Calculations on Ir₂PdGa₃ (P4/mmm) (+3% shear strain between [100] and [001]) with MACE-MPA-0 (machine-learned potential) yield a strain energy of 1.913 meV/atom and a shear component of the stress tensor of 1.419 GPa.